Formula, Space group, Functional, ΔHf [eV per atom], measured
W2GeSiTe8, Pmmm, DFT-PBE, 0.3, -
Nb₂HfN₃, P3̄m1, DFT-PBE, -1.2, -
gallium(III) nitride, P6₃/mmc, PET-OMat-S (machine-learned potential), 0.1, GaN (P63mc): formation enthalpy = -37.7 kcal/mol (N2 equilibrium pressure)
PbNa₄CTe, R3m, WC, 0.1, -